AcKSe2 [R-3m], -3% biaxial strain in the (0001) plane | PBEsol | strain energy Es 13.68 meV/atom | ⟨σ∥⟩ (tension positive) -2.236 GPa
TmBi2O4Br [P4/mmm], +1.5% biaxial strain in the (001) plane | MACE-MPA-0 (machine-learned potential) | strain energy Es 5.342 meV/atom | ⟨σ∥⟩ (tension positive) 3.212 GPa
InGa3P2Sb2 [P-4m2], -3% biaxial strain in the (001) plane | PBEsol | strain energy Es 14.67 meV/atom | ⟨σ∥⟩ (tension positive) -3.201 GPa
ordered Sr0.5Ca0.5Sb2 [P-1], +1% biaxial strain in the (001) plane, other dimensions held | HSE06 | strain energy Es 1.832 meV/atom | ⟨σ∥⟩ (tension positive) 0.941 GPa
zincblende Si0.5Ge0.5, +1.5% shear strain between [001] and [110] | vdW-DF-cx | strain energy Es 1.036 meV/atom | tangential stress 1.009 GPa
Pb3S4Sr [R-3m], -0.5% uniaxial strain along [1-100] | Hartree-Fock+SOC | strain energy Es 0.161 meV/atom | applied uniaxial stress (σ > 0 for tension) -0.352 GPa
delafossite CuO2Y [R-3m], +2% uniaxial strain along [11-20] | PET-MAD-S 1.6+D3(BJ) (machine-learned potential) | strain energy Es 2.848 meV/atom | applied uniaxial stress (σ > 0 for tension) 3.024 GPa
zinc-blende AlAs [F-43m], -1.5% uniaxial strain along [110] | PBEsol | strain energy Es 1.732 meV/atom | applied uniaxial stress (σ > 0 for tension) -1.629 GPa
CsF4O2OsRb [Cm], +3% biaxial strain in the (001) plane, other dimensions held | SevenNet-l3i5 (machine-learned potential) | strain energy Es 4.469 meV/atom | ⟨σ∥⟩ (tension positive) 1.141 GPa
TeSe2 [C2/m], +1% uniaxial strain along [001] | r2SCAN+D3(BJ) | strain energy Es 0.306 meV/atom | applied uniaxial stress (σ > 0 for tension) 0.370 GPa
ordered Hf0.75Zr0.25O2 [P-4m2], -2.25% biaxial strain in the (100) plane, other dimensions held | PBEsol | strain energy Es 15.93 meV/atom | ⟨σ∥⟩ (tension positive) -10.99 GPa
ordered AgGaS1.5Te0.5 [C2], +3% biaxial strain in the (001) plane, other dimensions held | r²SCAN | strain energy Es 15.65 meV/atom | ⟨σ∥⟩ (tension positive) 3.348 GPa